{"formula": "Sr2Pt4In3", "sg": "Cmce", "xc": "r²SCAN", "total magnetic moment per atom [μB per atom]": 0.00}
{"formula": "ordered W0.875Mo0.125", "sg": "#166", "xc": "GGA-PBEsol", "total magnetic moment per atom [μB per atom]": 0.00}